According to transition-state theory on HSE06-D3(BJ)//r2SCAN+rVV10 with a CCSD(T) cluster correction, the etch step (*O)3SiF + FNO(g) → (*O)2SiF2 + *ONO (FNO breaking the Si-O back bond) on α-cristobalite SiO2(101) with 4.9 F per nm² (1.63 nm² cell) (remark: r2SCAN+rVV10 missed its lab check on barriers; a lower path may exist) has a log10 of the rate of passage through the TS in s⁻¹ per free site from the gas-phase reactant at 1 Torr and 25 °C of -6.9, a log10 of the rate of passage through the TS in s⁻¹ per free site from the gas-phase reactant at 1 Torr and 250 °C of -3.4, a log10 of the rate of passage through the TS in s⁻¹ per free site from the gas-phase reactant at 1 Torr and 600 °C of -1.3, a log10 k (k in s⁻¹, reaction from the adsorbed state, 25 °C) of 0.6 and a log10 k (k in s⁻¹, reaction from the adsorbed state, 250 °C) of 5.0.
At the r2SCAN level, a Ga atom (bonded to 4 O; 3.52 Å from the defect) at an O vacancy holding one H (charge +1; as H on metal; the missing O was bonded to 1 In and 3 Zn; nearest metals Zn at 2.0 Å, In at 2.1 Å, Zn at 2.4 Å, Zn at 2.5 Å and Zn at 3.4 Å) in amorphous In-Ga-Zn oxide (In:Ga:Zn = 3:1:2) (remark: not checked against measurements; a learned potential made the glass; without the cell's charged background, about 0.2 eV higher per unit of positive charge; with the core hole its sign may differ) shows an initial-state chemical shift of the Ga 1s binding energy from its mean in the defect-free film of 0.20 eV and a change in the atom's initial-state Ga 1s binding energy on introducing the defect of 0.25 eV.
According to rev-vdW-DF2, CH₂* + O* → CH* + OH* on Mo(321) (remark: this method missed its lab check) has an activation energy relative to the separately adsorbed reactants of 0.95 eV.
According to r2SCAN+rVV10, Ruddlesden-Popper Sr2TiO4 ((001) film at -2% biaxial strain, space group I4/mmm, the ideal Ruddlesden-Popper cell's axes a ≤ b) (remark: not checked against measurements) has a lattice parameter a of 3.798 Å, a b-axis length of 3.798 Å, a lattice parameter c of 12.726 Å, a formula-unit volume of 91.81 Å³ and an avg. ∠M–X–M (X = anion linking MX₆ octahedra) of 180.0 deg.
At the optB88-vdW on rev-vdW-DF2 geometries level, an ordered monolayer of the thiol C12H10S (R-SH → RS* + H*, R = biphenyl-4-yl, H* on a surface anion) on bare α-Al2O3(0001) (5.11 molecules per nm², 2 per cell) (remark: this kind of calculation missed its lab check; such changes were mostly too negative) shows a coating-induced vacuum level shift without band bending of 0.58 eV.
According to r2SCAN, an O atom (bonded to 2 In and 1 Zn; 3.67 Å from the defect) at interstitial H (charge -1; as a hydroxyl; nearest metals Zn at 2.3 Å, Zn at 2.4 Å, In at 2.5 Å, In at 2.7 Å and In at 3.3 Å) in amorphous 2:1:2 indium-gallium-zinc oxide (remark: not checked against measurements; a learned potential made the glass; metals trap two of the electrons, and in HSE06 such forms are almost never as stable as charge +1; includes a lasting rearrangement of the glass; without the cell's charged background, about 0.2 eV higher per unit of positive charge; with the core hole its sign may differ) has an initial-state chemical shift of the O 1s binding energy from its mean in the defect-free film of 0.10 eV and a change in the atom's initial-state O 1s binding energy on introducing the defect of 0.64 eV.
At the ωB97M-V//ωB97X-D3(BJ) level, the gas-phase dissociation SiMeI2⁻ → SiMeI + I⁻ (remark: not checked against measurements) shows a 0 K dissociation energy of 1.54 eV.
At the TASK on r2SCAN geometries level, B-substituted Si₃Ge (P-4m2, 2.08% of Ge atoms replaced, dopant density 2.5×10²⁰ cm⁻³) (atomically ordered alloy, neutral dopants on a regular lattice, r2SCAN cell of the dopant-free crystal, SOC off) (remark: not checked against measurements) shows a folding-corrected band slope dE/dk at the Fermi surface relative to the undoped band's of 0.99, a Fermi-surface spectral weight of the unfolded band of 99 %, a proportion of the band's wavefunction weight on B sites at E = EF of 0.8 % and a projected weight of the undoped band on the atom to be replaced, at the Fermi surface of 0.7 %.
At the CCSD(T)//PBE0-D3(BJ) level, the gas-phase reaction BeBr2 → BeBr + Br (remark: not checked against measurements) shows a bond dissociation enthalpy, ΔH_298 of 468.2 kJ mol⁻¹.
At the BEEF-vdW on rev-vdW-DF2 geometries level, an ordered monolayer of the phosphonic acid C6H6F9O3P (R-PO(OH)2 → RPO3H* + ½ H2, R = 1H,1H,2H,2H-perfluorohexyl) on unmodified copper (111) (packing density 3.04 molecules/nm², 1 per supercell) (remark: not checked against measurements) shows a ΔE_rxn per molecule (vs uncoated surface + gas, negative if favourable) of -1.36 eV and a work function of the unfunctionalized surface of 4.97 eV.
At the r2SCAN + Boltzmann transport with a constant mean free path level, BiRe2O6 in C2/c (r2SCAN structure, axes b < c < a) (remark: this method missed its lab check; so anisotropic that a polycrystal's value can lie far from the mean) shows a 1/(e·abs(mean RH)) at 295 K of 0.830 ×10²² cm⁻³ and a Hall mobility μH at 295 K per nanometer of mean free path of 2.51 cm²/Vs.
At the r2SCAN level, the C vacancy at the perfect 60° dislocation in C in Fd-3m (Burgers vector 1/2⟨110⟩, line along ⟨110⟩, glide plane (111), core structure: glide set, with a 5/7 ring and its core atoms paired along the line, one defect per 10.1 Å of line) (remark: not checked against measurements) shows a core-site defect level (0/-1) above bulk Ev of 2.88 eV, a bulk defect level (+1/0) above Ev of 0.39 eV, a bulk defect level (0/-1) above Ev of 1.81 eV and a bulk defect level (-1/-2) above Ev of 4.19 eV.